Computed values

| Formula | Space group | Case | Method | Density of states within about 0.2 eV of the Fermi energy [states/eV per atom] |
|---|---|---|---|---|
| rhombohedral Bi2AsSe(10-10) slab | R-3m, no. 166 | 10.6 Å thick | HISS | 0.212 |